[TASK] As-site vacancy near the interface of Al2O3 atop As-terminated GaAs(001), 9.4 Å into the GaAs from interface 1, the upper As-terminated (001) face of GaAs against Al2O3, at a site bonded to 4 Ga (remark: one site in one model; shallow levels aren't counted; the defect moves or rebonds away from this site): lowest-energy charge state with the Fermi level at the GaAs valence band edge = 1 e, stable charge state for the Fermi level at the GaAs conduction band minimum = -3 e